- monoclinic GaAlNa4F10 (C2/m, No. 12): N12-SX (remark: doubtful: it includes the strain energy of another functional's geometry) Na2AlF5–Na2GaF5 mixing energy (Immm endmembers as reference) 0.619 meV atom⁻¹